Calculated properties

Fe₃CoPd₄ (space group No. 12), neutral Pd antisite on the Co site, periodic cell with 32 atoms
functional: DFT (r2SCAN)
electronic density of states near the Fermi level (within about 0.4 eV): 0.596 states/eV per atom
near-E_F spin polarization: -58.09 %
net μ_spin per cell: 50.4 μ_B
highest spin magnetic moment among all atomic sites: 3.375 μ_B

Zr₆PtPd (space group No. 200), substitutional Hf impurity at the Zr site, 1 in every 24 substituted
functional: hybrid DFT (HSE06)
electronic density of states near the Fermi level (within about 0.4 eV): 0.807 states/eV per atom

ordered Y₂OI₀.₅Br₁.₅ (space group No. 8)
functional: HSE06+D3(BJ)
theoretical band gap E_g: 0.4 eV

V₅Mn₆Al (space group No. 71), neutral Mn vacancy defect (next to 2 Al, 6 Mn and 6 V), periodic cell with 24 atoms
functional: DFT (LDA)
remark: doubtful
electronic density of states near the Fermi level (within about 0.4 eV): 0.776 states/eV per atom
near-E_F spin polarization: -34.44 %
net μ_spin per cell: 4.292 μ_B
highest spin magnetic moment among all atomic sites: 1.287 μ_B

ordered GaP₀.₂₅As₀.₅Sb₀.₂₅ (space group No. 6), neutral Sb antisite on the As site (site 1 of 2), periodic cell with 32 atoms
functional: HSE12s
theoretical max. energy gap near E_F: 0.731 eV
theoretical highest occupied to lowest unoccupied eigenvalue gap: 0.731 eV

HfTaGe (space group No. 129), (001) facet, t_film = 22.2 Å
functional: DFT (r2SCAN)
surface energy γ: 2.2 J/m²

InGa5Sb3Bi3 (space group Pmm2)
functional: hybrid DFT (HSE06)
theoretical band gap E_g: 0.0 eV

ScInS₃ (space group No. 11)
functional: DFT (LDA)
average electron effective mass: 0.86 m_e

Ti₃MoAl₂ (space group No. 164), neutral Mo antisite on the Al site, 54 atoms per supercell, pure elements as reference
functional: DFT (r2SCAN)
E_f: 0.5 eV

Hf₅CN₄ (space group No. 12), (100) facet, t_film = 4.6 Å
functional: HSEsol
remark: doubtful
electronic density of states near the Fermi level (within about 0.2 eV): 0.202 states/eV per atom

YAgS2 (space group C2/m)
functional: r2SCAN+D3(BJ)-ATM+SOC
remark: doubtful: it includes the strain energy of another functional's geometry
formation energy: -1.6 eV per atom

In₂Ga₃AlP₆ (space group No. 6), substitutional Pb impurity at the Ga site (site 2 of 3), 1 in every 6 substituted
functional: DFT (r2SCAN)
remark: doubtful
net μ_spin per cell: 0.309 μ_B
highest spin magnetic moment among all atomic sites: 0.050 μ_B

6H-BaTiO₃, substitutional Sb impurity at the Ti site (site 1 of 2), 1 in every 6 substituted
functional: DFT (r2SCAN)
remark: doubtful
theoretical max. energy gap near E_F: 2.502 eV
experimental value: undoped BaTiO3 (tetragonal, P4mm): band gap = 3.3 eV

FeNi₂GeO₆ (space group No. 146), substitutional Al impurity at the Ge site, 1 in every 4 substituted
functional: DFT-PBEsol
electronic density of states near the Fermi level (within about 0.4 eV): 0.411 states/eV per atom
near-E_F spin polarization: -27.90 %
net μ_spin per cell: 24.95 μ_B
highest spin magnetic moment among all atomic sites: 3.699 μ_B

LaScAl₂ (space group No. 123), (110) facet, t_film = 5.0 Å
functional: DFT-PBEsol
work function Φ: 3.0 eV

La₈Sb₅S₃ (space group No. 166)
functional: hybrid DFT (HSE06)
mean atomic volume: 31 Å3/atom